A surface O atom (bonded to Ga, and to Zr of the adsorbate; 0.3 Å above the adsorbate-free surface's top heavy atom) beside reacted ZrCp(NMe2)3 (split into C9H17N2Zr (on O and Zn) and C2H6N (on Ga)) on clean surface of InGaZnO4 in the amorphous phase (coverage 0.86 per nm²) was studied in r2SCAN+rVV10 (remark: one small patch, and a learned potential made the glass; other products may be lower), where its O–Ga bond length equals 1.83 Å and its O–Zr bond length to the adsorbate equals 1.89 Å.